Relaxed structures from a DFT study of (CH3)2NNH2 adsorbed on Ru(0001) precovered with 3.1 Me-amd per nm²

They can include metastable forms and reference structures, such as a clean host or a free molecule. Learned potentials proposed many of the starting structures, and made any amorphous part.

A slab (C22H53N12Ru100), relaxed in rev-vdW-DF2 with the first 50 atoms held:
187
Lattice="13.5531 0 0 -6.7765 11.7373 0 0 0 25" pbc="T T F"
Ru 0 1.565 6
Ru 2.711 1.565 6
Ru 5.421 1.565 6
Ru 8.132 1.565 6
Ru 10.842 1.565 6
Ru -1.355 3.912 6
Ru 1.355 3.912 6
Ru 4.066 3.912 6
Ru 6.777 3.912 6
Ru 9.487 3.912 6
Ru -2.711 6.26 6
Ru 0 6.26 6
Ru 2.711 6.26 6
Ru 5.421 6.26 6
Ru 8.132 6.26 6
Ru -4.066 8.607 6
Ru -1.355 8.607 6
Ru 1.355 8.607 6
Ru 4.066 8.607 6
Ru 6.776 8.607 6
Ru -5.421 10.955 6
Ru -2.711 10.955 6
Ru 0 10.955 6
Ru 2.711 10.955 6
Ru 5.421 10.955 6
Ru 1.355 0.782 8.138
Ru 4.066 0.782 8.138
Ru 6.777 0.782 8.138
Ru 9.487 0.782 8.138
Ru 12.198 0.782 8.138
Ru 0 3.13 8.138
Ru 2.711 3.13 8.138
Ru 5.421 3.13 8.138
Ru 8.132 3.13 8.138
Ru 10.843 3.13 8.138
Ru -1.355 5.477 8.138
Ru 1.355 5.477 8.138
Ru 4.066 5.477 8.138
Ru 6.777 5.477 8.138
Ru 9.487 5.477 8.138
Ru -2.711 7.825 8.138
Ru 0 7.825 8.138
Ru 2.711 7.825 8.138
Ru 5.421 7.825 8.138
Ru 8.132 7.825 8.138
Ru -4.066 10.172 8.138
Ru -1.355 10.172 8.138
Ru 1.355 10.172 8.138
Ru 4.066 10.172 8.138
Ru 6.777 10.172 8.138
Ru 0.014 1.561 10.282
Ru 2.698 1.561 10.275
Ru 5.428 1.577 10.289
Ru 8.13 1.564 10.299
Ru 10.826 1.577 10.264
Ru -1.354 3.916 10.273
Ru 1.349 3.916 10.259
Ru 4.072 3.916 10.28
Ru 6.784 3.899 10.274
Ru 9.477 3.915 10.269
Ru -2.7 6.26 10.281
Ru -0.005 6.262 10.268
Ru 2.713 6.258 10.287
Ru 5.409 6.265 10.257
Ru 8.152 6.262 10.252
Ru -4.059 8.614 10.268
Ru -1.355 8.6 10.27
Ru 1.358 8.603 10.291
Ru 4.064 8.614 10.296
Ru 6.772 8.608 10.263
Ru 5.423 10.939 10.272
Ru -5.429 10.96 10.286
Ru -2.715 10.95 10.258
Ru -0.002 10.956 10.27
Ru 2.704 10.95 10.275
Ru 4.04 0.776 12.305
Ru 12.196 0.831 12.278
Ru -0.009 3.139 12.319
Ru 2.668 3.134 12.299
Ru 10.847 3.127 12.3
Ru 1.346 5.458 12.314
Ru 6.821 5.51 12.323
Ru 9.488 5.46 12.297
Ru 0.008 7.825 12.313
Ru 5.447 7.825 12.302
Ru 8.145 7.834 12.282
Ru -4.035 10.168 12.309
Ru -1.38 10.156 12.295
Ru 9.53 0.747 12.359
Ru 1.34 0.766 12.447
Ru 6.716 0.802 12.38
Ru 8.149 3.083 12.443
Ru 5.389 3.196 12.362
Ru 4.076 5.435 12.377
Ru -1.361 5.475 12.419
Ru -2.7 7.821 12.417
Ru 2.71 7.776 12.407
Ru 6.786 10.148 12.403
Ru 1.329 10.17 12.398
Ru 4.045 10.21 12.368
H 12.158 0.597 14.317
N 4.861 4.424 14.289
N 3.422 11.477 14.255
H 4.259 1.089 14.418
N 6.379 1.146 14.42
H 3.264 3.09 14.397
N 6.795 5.668 14.38
N -1.577 5.585 14.518
N -2.623 7.665 14.526
N 6.946 10.165 14.505
N 1.424 10.327 14.509
N 1.139 0.542 14.554
N 8.07 2.717 14.566
H 1.39 5.737 14.646
H 7.948 7.404 14.595
N 3.012 7.845 14.631
H 4.012 8.072 14.617
H 5.971 8.325 14.601
H -0.256 3.986 14.709
H -0.362 9.273 14.724
H -3.336 9.627 14.652
H 1.371 2.595 14.766
H 9.736 3.942 14.774
H 8.827 5.901 14.819
H 2.501 8.719 14.844
H -1.723 11.275 14.781
C 11.271 0.433 14.97
C 5.138 0.62 14.95
C 5.791 5.115 15.023
C 7.861 6.385 15.033
C 3.848 3.733 15.079
C 2.42 11 15.059
C 7.155 1.946 15.16
C -2.175 6.584 15.179
C -6.056 11.178 15.186
H 10.961 1.425 15.332
C -1.069 4.454 15.286
C -3.16 8.766 15.321
C 6.248 9.155 15.28
C 1.374 1.704 15.406
C 9.031 3.401 15.421
H -1.834 3.671 15.441
C 0.364 9.8 15.363
H 3.151 4.424 15.573
C 1.51 6.266 15.614
N 2.831 6.858 15.679
H 0.682 6.998 15.699
H 5.313 9.558 15.721
H 4.291 3.055 15.829
H -4.131 8.522 15.792
H 4.886 11.58 15.815
H 2.344 1.663 15.936
H -0.162 10.598 15.909
H 4.965 0.832 16.02
H 9.617 2.7 16.046
H 8.561 4.133 16.101
H 7.743 6.485 16.126
H 6.845 8.72 16.101
H -2.465 9.096 16.117
H 0.74 9.079 16.111
H 0.575 1.833 16.16
H -0.665 4.743 16.271
H 1.424 5.532 16.429
C 5.67 5.288 16.522
C 2.516 11.203 16.552
C 6.982 1.95 16.669
C -2.367 6.471 16.681
C -5.916 11.083 16.694
H 9.525 0.512 16.794
H 5.716 6.356 16.779
H 4.729 4.896 16.915
H 6.783 0.939 17.049
H 6.132 2.582 16.971
H -2.621 5.441 16.965
H -3.171 7.123 17.036
C 3.073 7.464 16.984
H 4.066 7.937 16.999
H -5.68 10.055 16.999
H 3.332 10.592 16.975
H 6.5 4.795 17.051
H 1.592 10.927 17.066
H -5.113 11.731 17.061
H 7.869 2.331 17.185
H -1.449 6.746 17.23
H 6.709 11.372 17.219
H 2.316 8.231 17.258
H 3.053 6.677 17.752

A slab (C22H53N12Ru100), relaxed in rev-vdW-DF2 with the first 50 atoms held:
187
Lattice="13.5531 0 0 -6.7765 11.7373 0 0 0 25" pbc="T T F"
Ru 0 1.565 6
Ru 2.711 1.565 6
Ru 5.421 1.565 6
Ru 8.132 1.565 6
Ru 10.842 1.565 6
Ru -1.355 3.912 6
Ru 1.355 3.912 6
Ru 4.066 3.912 6
Ru 6.777 3.912 6
Ru 9.487 3.912 6
Ru -2.711 6.26 6
Ru 0 6.26 6
Ru 2.711 6.26 6
Ru 5.421 6.26 6
Ru 8.132 6.26 6
Ru -4.066 8.607 6
Ru -1.355 8.607 6
Ru 1.355 8.607 6
Ru 4.066 8.607 6
Ru 6.776 8.607 6
Ru -5.421 10.955 6
Ru -2.711 10.955 6
Ru 0 10.955 6
Ru 2.711 10.955 6
Ru 5.421 10.955 6
Ru 1.355 0.782 8.138
Ru 4.066 0.782 8.138
Ru 6.777 0.782 8.138
Ru 9.487 0.782 8.138
Ru 12.198 0.782 8.138
Ru 0 3.13 8.138
Ru 2.711 3.13 8.138
Ru 5.421 3.13 8.138
Ru 8.132 3.13 8.138
Ru 10.843 3.13 8.138
Ru -1.355 5.477 8.138
Ru 1.355 5.477 8.138
Ru 4.066 5.477 8.138
Ru 6.777 5.477 8.138
Ru 9.487 5.477 8.138
Ru -2.711 7.825 8.138
Ru 0 7.825 8.138
Ru 2.711 7.825 8.138
Ru 5.421 7.825 8.138
Ru 8.132 7.825 8.138
Ru -4.066 10.172 8.138
Ru -1.355 10.172 8.138
Ru 1.355 10.172 8.138
Ru 4.066 10.172 8.138
Ru 6.777 10.172 8.138
Ru 0.012 1.573 10.263
Ru 2.719 1.57 10.272
Ru 5.427 1.55 10.277
Ru 8.12 1.573 10.266
Ru 10.844 1.575 10.263
Ru -1.358 3.913 10.262
Ru 1.352 3.907 10.296
Ru 4.059 3.906 10.296
Ru 6.779 3.916 10.272
Ru 9.499 3.914 10.29
Ru 5.417 6.25 10.27
Ru -2.728 6.259 10.265
Ru 0.008 6.264 10.255
Ru 2.71 6.253 10.288
Ru 8.131 6.256 10.298
Ru -4.069 8.602 10.264
Ru -1.362 8.605 10.257
Ru 1.364 8.617 10.28
Ru 4.06 8.611 10.285
Ru 6.785 8.609 10.265
Ru 2.725 10.936 10.274
Ru 5.416 10.95 10.278
Ru -5.425 10.953 10.264
Ru -2.715 10.959 10.265
Ru 0.003 10.952 10.273
Ru 12.22 0.748 12.292
Ru 1.365 0.753 12.317
Ru 4.042 0.761 12.312
Ru 9.521 0.807 12.284
Ru 8.146 3.099 12.313
Ru 1.343 5.49 12.31
Ru -2.712 7.85 12.292
Ru -0.002 7.831 12.289
Ru 5.446 7.841 12.286
Ru -4.082 10.195 12.306
Ru 6.803 10.2 12.308
Ru 6.814 0.738 12.356
Ru -0.055 3.141 12.369
Ru 2.683 3.107 12.416
Ru 5.431 3.086 12.381
Ru 10.897 3.13 12.368
Ru -1.344 5.513 12.355
Ru 4.103 5.467 12.377
Ru 6.708 5.491 12.357
Ru 9.438 5.475 12.398
Ru 2.687 7.829 12.401
Ru 8.162 7.828 12.424
Ru 4.087 10.132 12.435
Ru -1.366 10.166 12.39
Ru 1.319 10.209 12.352
N 5.376 5.474 14.246
N 0.825 11.35 14.243
H 9.581 0.43 14.265
N -1.352 3.166 14.283
H 5.188 7.597 14.321
H 12.406 1.079 14.382
N -1.323 5.467 14.437
N 5.456 3.176 14.468
H 8.065 3.522 14.453
N 8.971 5.426 14.465
N 8.425 7.678 14.535
N 2.574 8.036 14.499
N 4.096 9.793 14.54
N -1.192 10.248 14.479
H 1.286 3.615 14.609
H 1.28 6.397 14.593
H 5.252 1.127 14.713
N 2.312 3.446 14.664
H 2.766 4.368 14.73
H -0.946 7.503 14.654
H -2.956 9.186 14.706
H -5.407 9.743 14.724
H 2.831 0.898 14.808
H 5.888 10.838 14.762
C 8.707 0.261 14.945
C 12.135 1.926 15.044
H 9.758 3.529 14.996
C 8.825 4.106 15.044
C -1.438 4.309 15.043
C 5.475 4.355 15.043
C 5.351 6.728 14.992
C -0.154 10.824 15.048
C 8.68 6.528 15.172
C -1.462 6.692 15.195
C 3.27 8.952 15.177
C 5.564 1.998 15.308
H -2.525 6.975 15.261
C 1.794 7.093 15.279
C -2.283 9.794 15.324
H 8.428 1.24 15.372
H 11.124 1.727 15.443
C 8.151 8.847 15.364
C 5.05 10.497 15.388
H 6.297 6.918 15.515
H 1.248 1.096 15.603
H 6.609 1.841 15.626
C 2.335 1.294 15.71
H 4.518 6.753 15.713
H -2.864 10.647 15.717
H 2.358 11.363 15.735
H 7.157 8.775 15.841
H -0.692 1.887 15.877
N 2.654 2.704 15.86
H 1.014 7.581 15.892
H 4.608 11.382 15.885
H 2.431 6.492 15.964
H 8.443 4.102 16.079
H 4.922 2.069 16.198
H -1.041 6.627 16.214
H -4.661 9 16.168
H -1.939 9.183 16.18
H 5.463 9.848 16.178
C -1.705 4.264 16.533
C 5.599 4.459 16.547
H 2.702 0.759 16.601
C -0.1 10.927 16.555
C 8.702 6.529 16.69
C 3.16 9.002 16.691
H -2.495 4.982 16.791
H 11.532 3.276 16.878
H 6.334 3.733 16.922
H 5.902 5.453 16.885
H -1.05 11.326 16.943
H 0.708 11.568 16.916
H 0.885 3.186 16.972
C 1.99 3.285 17.018
H 4.637 4.21 17.024
H -4.049 7.197 17.046
H 2.14 8.769 17.019
H 0.031 9.928 17.007
H 2.24 4.355 17.098
H -0.81 4.552 17.108
H 8.89 5.538 17.113
H 7.765 6.915 17.121
H 3.426 9.987 17.09
H 3.827 8.263 17.171
H 2.342 2.775 17.929

A slab (C22H53N12Ru100), relaxed in rev-vdW-DF2 with the first 50 atoms held:
187
Lattice="13.5531 0 0 -6.7765 11.7373 0 0 0 25" pbc="T T F"
Ru 0 1.565 6
Ru 2.711 1.565 6
Ru 5.421 1.565 6
Ru 8.132 1.565 6
Ru 10.842 1.565 6
Ru -1.355 3.912 6
Ru 1.355 3.912 6
Ru 4.066 3.912 6
Ru 6.777 3.912 6
Ru 9.487 3.912 6
Ru -2.711 6.26 6
Ru 0 6.26 6
Ru 2.711 6.26 6
Ru 5.421 6.26 6
Ru 8.132 6.26 6
Ru -4.066 8.607 6
Ru -1.355 8.607 6
Ru 1.355 8.607 6
Ru 4.066 8.607 6
Ru 6.776 8.607 6
Ru -5.421 10.955 6
Ru -2.711 10.955 6
Ru 0 10.955 6
Ru 2.711 10.955 6
Ru 5.421 10.955 6
Ru 1.355 0.782 8.138
Ru 4.066 0.782 8.138
Ru 6.777 0.782 8.138
Ru 9.487 0.782 8.138
Ru 12.198 0.782 8.138
Ru 0 3.13 8.138
Ru 2.711 3.13 8.138
Ru 5.421 3.13 8.138
Ru 8.132 3.13 8.138
Ru 10.843 3.13 8.138
Ru -1.355 5.477 8.138
Ru 1.355 5.477 8.138
Ru 4.066 5.477 8.138
Ru 6.777 5.477 8.138
Ru 9.487 5.477 8.138
Ru -2.711 7.825 8.138
Ru 0 7.825 8.138
Ru 2.711 7.825 8.138
Ru 5.421 7.825 8.138
Ru 8.132 7.825 8.138
Ru -4.066 10.172 8.138
Ru -1.355 10.172 8.138
Ru 1.355 10.172 8.138
Ru 4.066 10.172 8.138
Ru 6.777 10.172 8.138
Ru 0.008 1.575 10.273
Ru 2.716 1.575 10.274
Ru 5.427 1.55 10.278
Ru 8.12 1.572 10.262
Ru 10.852 1.57 10.259
Ru -1.353 3.914 10.268
Ru 1.35 3.908 10.296
Ru 4.059 3.907 10.297
Ru 6.776 3.917 10.266
Ru 9.492 3.918 10.279
Ru -2.723 6.261 10.271
Ru 0.004 6.26 10.265
Ru 2.711 6.253 10.292
Ru 5.417 6.251 10.268
Ru 8.134 6.257 10.296
Ru -4.069 8.602 10.267
Ru -1.362 8.606 10.26
Ru 1.363 8.614 10.282
Ru 4.059 8.611 10.284
Ru 6.786 8.611 10.264
Ru 2.722 10.936 10.272
Ru -5.425 10.957 10.265
Ru -2.715 10.96 10.265
Ru 0.003 10.952 10.274
Ru 5.414 10.955 10.278
Ru 1.365 0.752 12.317
Ru 4.042 0.763 12.313
Ru 9.531 0.817 12.288
Ru 12.209 0.766 12.306
Ru 8.142 3.103 12.303
Ru 10.826 3.121 12.304
Ru 1.351 5.501 12.314
Ru 0 7.833 12.293
Ru 5.447 7.843 12.285
Ru -2.711 7.853 12.294
Ru -4.081 10.2 12.306
Ru 6.8 10.206 12.306
Ru 6.817 0.742 12.355
Ru -0.076 3.141 12.413
Ru 2.688 3.11 12.423
Ru 5.433 3.089 12.382
Ru -1.341 5.5 12.367
Ru 4.113 5.47 12.378
Ru 6.717 5.488 12.353
Ru 9.449 5.475 12.399
Ru 2.693 7.831 12.403
Ru 8.162 7.831 12.42
Ru 4.085 10.14 12.426
Ru -1.366 10.17 12.391
Ru 1.317 10.208 12.354
N 5.424 5.489 14.234
N 0.839 11.337 14.243
H 9.602 0.404 14.273
H 5.208 7.612 14.313
N -0.679 3.234 14.51
N 5.537 3.194 14.465
N -1.156 5.491 14.451
N 9.081 5.465 14.479
N 8.445 7.695 14.528
N 2.606 8.029 14.503
N 4.101 9.808 14.528
N -1.19 10.254 14.479
H -0.526 1.163 14.572
H 8.32 3.509 14.603
H 1.344 6.365 14.604
H -0.831 7.547 14.628
H 5.363 1.149 14.745
N 2.383 3.445 14.663
H 1.347 3.55 14.677
H 2.802 4.384 14.703
H -2.962 9.202 14.704
H -5.427 9.757 14.693
H 5.859 10.905 14.713
H 3 0.924 14.802
C 8.727 0.235 14.949
H 10.063 3.641 14.896
C 5.575 4.375 15.031
C 5.4 6.743 14.979
C -0.145 10.818 15.047
C 9.101 4.15 15.085
C -1.054 4.366 15.143
C -1.399 6.743 15.136
H -2.463 7.018 15.063
C -0.909 1.977 15.21
C 8.76 6.562 15.176
C 3.297 8.955 15.175
C 5.695 2.027 15.312
C 1.859 7.063 15.288
C 8.135 8.866 15.342
C -2.277 9.793 15.326
H 8.459 1.213 15.384
H 11.568 1.796 15.386
C 5.027 10.573 15.351
H 6.354 6.945 15.48
H 6.753 1.888 15.586
C 2.58 1.308 15.748
H 4.582 6.757 15.717
H -2.847 10.641 15.742
H 2.367 11.328 15.737
H 1.506 1.039 15.768
N 2.836 2.734 15.844
H 7.133 8.786 15.802
H 4.559 11.473 15.793
H 1.083 7.526 15.923
H 2.521 6.465 15.951
H -0.382 1.902 16.18
H 5.096 2.107 16.231
H 8.896 4.134 16.169
H -1.096 6.739 16.198
H -4.693 9.043 16.155
H -1.929 9.163 16.166
H 5.452 9.975 16.176
C 5.79 4.483 16.524
H 3.077 0.813 16.599
C -1.371 4.371 16.628
C -0.088 10.916 16.555
C 8.817 6.597 16.692
C 3.204 9.002 16.69
H 6.611 3.822 16.837
H -2.247 4.999 16.832
H 6.025 5.496 16.855
H -1.04 11.306 16.946
H 0.715 11.563 16.915
C 2.248 3.313 17.044
H -1.581 3.367 17.008
H -3.932 7.28 17.014
H 2.194 8.745 17.03
H 0.053 9.917 17.002
H 1.148 3.178 17.102
H 4.888 4.144 17.059
H 2.467 4.392 17.084
H 9.023 5.62 17.137
H 7.885 6.982 17.133
H 3.45 9.994 17.086
H -0.53 4.781 17.212
H 3.896 8.281 17.161
H 2.699 2.834 17.927
